{"formula": "tetragonal Ti2Pt9Ge", "sg": "P4/mmm, tetragonal", "xc": "DFT (PBEsol)", "remark": "doubtful: the average over energy may be far from the value at the Fermi level itself, and can even change the other way", "density of states within about 0.4 eV of the Fermi level [states/eV per atom]": 0.576}
{"formula": "orthorhombic MnFePtNi5", "sg": "Pmmm, orthorhombic", "case": "rhenium at the manganese position (ReMn), 1 in 4", "xc": "DFT (PBEsol)", "density of states within about 0.4 eV of the Fermi level [states/eV per atom]": 0.924, "spin polarisation near the Fermi level [%]": -19.10, "net spin moment of the cell [μB]": 33.83, "largest spin moment on one atom [μB]": 3.398}
{"formula": "monoclinic Mg2Zr6Co3Ru5", "sg": "Pm, monoclinic", "xc": "DFT (PBEsol)", "density of states within about 0.4 eV of the Fermi level [states/eV per atom]": 0.406, "energy of mixing from MgZr3Ru4 and MgZr3Co4 in the R-3m structure [meV/atom]": -12.33}
{"formula": "IrGaO4", "sg": "I41md", "xc": "DFT (PBEsol)", "density of states within about 0.4 eV of the Fermi level [states/eV per atom]": 0.386}